Calculated properties

We ran GGA-PBEsol on Ag6TeO8 (space group R-3, rhombohedral) and found that its DOS within ~0.4 eV of E_F is 0.362 states/eV per atom.
When a neutral As vacancy in Y6As2PS3 (space group P-1) (36-atom cell) is calculated with r2SCAN meta-GGA, the DOS within ~0.4 eV of E_F is 0.335 states/eV per atom.